Ca$_2$Pd$_3$ (P4/mbm, No. 127) | MS-PBEl (remark: doubtful: it includes the strain energy of another functional's geometry) | formation energy per atom -0.54 eV/atom
NiHfAs$_2$ (Pnma, No. 62), (001) surface plane, 19.4 Å film | HSE06 | near-Fermi-level density of states (DOS, window half-width ≈ 0.2 eV) 0.310 states/eV per atom
Hf$_4$RhZn (P4/mmm, No. 123) | rev-vdW-DF2 | near-Fermi-level density of states (DOS, window half-width ≈ 0.4 eV) 0.640 states/eV per atom
AgInSn$_3$ (C2/m, No. 12), (001) surface plane, 5.8 Å film | HSE06 | computed electronic band gap 0.00 eV
CoNi2, (0001) film, about 12 Å thick ({111} on the underlying cubic axes) | PBEsol | lattice parameter a 2.452 Å | mean nearest-neighbor separation 2.425 Å | geometric thickness (center to center of the outermost atoms) 9.924 Å
ilmenite NiTiO3 (R-3), Sc substituting for Ti, 1 in 8 | HSE06 (remark: not the ground state; doubtful: it includes the strain energy of another functional's geometry) | ΔE$_{sub}$ 2.14 eV
HfRe$_3$S$_4$Te$_4$ (R3m, No. 160), neutral $\mathrm{Te_{Re}}$, 24-atom cell, from the pure elements | r2SCAN | defect formation energy 3.67 eV
TaPt5 (C2/m), (010) surface, 7.8 Å film | PBEsol | E$_{surf}$ 2.59 J/m^2
AuCu$_3$Sn$_4$ (P$\bar{3}$m1, No. 164), neutral $\mathrm{V_{Cu}}$ (site 3 of 4), 48-atom cell | r2SCAN | near-Fermi-level density of states (DOS, window half-width ≈ 0.4 eV) 0.332 states/eV per atom
Ti8CdCu3 (C2/m) | PET-MAD-S 1.6 (machine-learned potential) | bulk elastic modulus 111 GPa
zinc oxide (P3m1, No. 156), $\mathrm{Ag_{Zn}}$, 1 in 18 | PBEsol | net spin magnetic moment per cell 0.974 μB | maximum local spin moment 0.253 μB
4H-silver (P6$_3$/mmc, No. 194), (11$\bar{2}$0) surface plane, 5.7 Å film | PET-MAD-S 1.6 (machine-learned potential) | E$_{surf}$ 1.08 J/m^2; vs experimental value: Ag (Fm-3m): mean surface energy 1.1 J/m²
Cr3Ta2NbC6 (P3m1), Cl substituting for C (site 5 of 6), 1 in 24 | HSE06 | net spin magnetic moment per cell 24.69 μB | maximum local spin moment 2.216 μB
CaZnSbH (R-3m), (11-20) surface, 8.6 Å film | TM (remark: doubtful: it includes the strain energy of another functional's geometry) | E$_{surf}$ 0.59 J/m^2
WMo$_2$VTe$_8$ (P3m1, No. 156), neutral $\mathrm{Vac_{Mo}}$ (site 1 of 2), 36-atom cell | BEEF-vdW | computed energy of the lowest unoccupied state relative to the highest occupied state 0.000 eV
YZrP$_2$ (R$\bar{3}$m, No. 166), neutral $\mathrm{Zr_{i}}$, 28-atom cell, from the pure elements | OFR2 (remark: doubtful: it includes the strain energy of another functional's geometry) | defect formation energy 4.70 eV
Ta2Nb5 (I4/mmm), (110) surface, 9.3 Å film | N12 (remark: doubtful: it includes the strain energy of another functional's geometry) | E$_{surf}$ 2.46 J/m^2
La3PbC (Pm-3m), neutral Pb vacancy, 40-atom cell, from the pure elements | optB86b-vdW (remark: doubtful: it includes the strain energy of another functional's geometry) | defect formation energy 3.90 eV
LaNiCuAl$_2$ (P4/nmm, No. 129), (100) surface plane, 10.6 Å film | HSE06 (remark: doubtful: it includes the strain energy of another functional's geometry) | E$_{surf}$ 1.33 J/m^2
CaNiRuGe2 (I-4m2) | r2SCAN | formation energy per atom -0.57 eV/atom
Sr$_2$Rh$_3$AgSb$_4$ (P$\bar{4}$m2, No. 115), neutral $\mathrm{V_{Rh}}$ (4-fold site), 30-atom cell | r2SCAN | near-Fermi-level density of states (DOS, window half-width ≈ 0.4 eV) 0.499 states/eV per atom
MoNi$_2$Si$_2$ (P4/mbm, No. 127), neutral $\mathrm{V_{Si}}$, 30-atom cell, from the pure elements | PBEsol | defect formation energy 2.54 eV
Ca$_2$WO$_3$F$_4$ (Cc, No. 9) | LDA (remark: doubtful: it includes the strain energy of another functional's geometry) | formation energy per atom -3.57 eV/atom
ordered Mg$_{0.5}$Hg$_{0.25}$Zn$_{0.25}$Te (P$\bar{4}$m2, No. 115), $\mathrm{Ga_{Zn}}$, 1 in 4 | DSH (remark: doubtful) | computed maximum gap around the Fermi energy 1.007 eV | net spin magnetic moment per cell 1 μB